Calculated properties

orthorhombic MnFeB2 [Pmc21]; PET-OMat-S (machine-learned potential); mixing enthalpy with respect to Pnma MnB and Pnma FeB: 6.083 meV/atom